Calculated properties

Formula & Symmetry & System & Method & Mean P–Si distance (defect P to 2 Si neighbours) [Å] \\
\hline
quartz (SiO$_2$) & P3$_2$21, No. 154 & O-site P (P$_{O}$), q = -1, point group C1 & HSE06 at r2SCAN's lattice & 2.092 \\